## Rh2CuSb (space group Fm-3m, cubic)
r2SCAN meta-GGA results
interband ε2 (3 eV): 11
interband ε2 (5 eV): 8.1

## Ni3Bi4 (space group C2/m, monoclinic)
r2SCAN meta-GGA results
volume: 22 Å³/atom

## Rb2BeGeCl6 (space group R3m)
r2SCAN+rVV10 results
electrons per atom (filled shells, Rb 4p): 6.0
band centre from the valence band top (filled shells, Rb 4p): -10.10 eV
electrons per atom (filled shells, Ge 4s): 1.8
band centre from the valence band top (filled shells, Ge 4s): -5.23 eV
electrons per atom (filled shells, Ge 4p): 1.7
electrons per atom (filled shells, Cl 3p): 5.5

## NdAuAs2 (space group Pnma)
r2SCAN meta-GGA results
electrons per atom (filled shells, Nd 5d): 2.2
electrons per atom (filled shells, Au 5d): 9.7
band centre from the Fermi level (filled shells, Au 5d): -4.56 eV
electrons per atom (filled shells, As 4s): 1.6
band centre from the Fermi level (filled shells, As 4s): -10.94 eV
electrons per atom (filled shells, As 4p): 3.6